| Compound | Space group | System | Method | Remark | Result |
|---|---|---|---|---|---|
| fcc Au | - | neutral single vacancy, supercell size: 27 atoms | GGA-PBE | - | mean radial shift ⟨Δr⟩ of the defect's first neighbours (negative if inward) -0.058 Å; max. displacement of host atoms 0.058 Å |
| CsKBa4As2Br4 | Imm2 | - | GGA-PBE | - | G_Hill 9.64 GPa; Hill Young's modulus EH 24.90 GPa; Γ-point frequency of the computational cell's topmost phonon branch 156.2 1/cm; mixing enthalpy with respect to P-6m2 CsBa2AsBr2 and P-6m2 KBa2AsBr2 2.839 meV/atom |
| PtPdSi2 | P21/m | (010) surface, 5.4 Å film | PET-OMat-S (machine-learned potential) | - | E_surf 1.29 J m-2 |
| NbWGe2Si2(010) surface | Cm | t_film = 9.8 Å | GGA-PBE | - | density of electronic states g(E) within roughly 0.2 eV on either side of the Fermi level 0.509 states/eV per atom |
| LaB6(111) surface | Pm-3m | t_film = 4.8 Å | PET-OMAD-S (machine-learned potential) | - | E_surf 1.57 J m-2 |
| WC-type TaC(11-20) surface | P-6m2 | t_film = 7.6 Å | GGA-PBEsol | doubtful | density of electronic states g(E) within roughly 0.2 eV on either side of the Fermi level 0.366 states/eV per atom |
| 2H-SnS2 | - | two-dimensional (2D) nanosheet, 4 layers thick | r2SCAN+D3(BJ) | - | nearest-neighbor distance averaged over all atoms 2.569 Å; separation of the outermost nuclei along the surface normal 20.81 Å; average layer spacing d_avg 5.960 Å |
| NiTe | - | (11-20)-oriented slab, around 8 angstroms thick, outermost tellurium swapped out for selenium | GGA-PBE | - | theoretical VBM–CBM gap 0.00 eV |
| LaY3Al4O12 | Im-3m | - | GGA-PBE | - | hole effective mass (harmonic mean over directions) 0.789 m₀; Γ-point frequency of the computational cell's topmost phonon branch 782.4 1/cm |
| 2H-MoS2 | P63/mmc | substitutional W impurity at the Mo site, 1-in-8 replacement | GGA-PBE | doubtful: it includes the strain energy of another functional's geometry | ΔE_sub 0.20 eV |
| IrCoGeSi | P21 | - | GGA-PBEsol | doubtful: it includes the strain energy of another functional's geometry | formation energy from the elements -0.43 eV/atom |
| LaY2 | P-6m2 | - | PBE+SOC | - | density of electronic states g(E) within roughly 0.4 eV on either side of the Fermi level 1.682 states/eV per atom |